| Compound | Symmetry | Theory | Volume [A^3/atom] |
|---|---|---|---|
| Sc5RuAl4 | P4/mmm | r2SCAN+D3(BJ) | 18.2 |
| ordered Cd0.25Mg0.75O | R-3m | DFT-PBEsol | 10.3 |
| V2AlZn5 | C222 | HSE12s | 15.4 |
| Al2NP | Pmc2_1 | DFT-r2SCAN | 14.7 |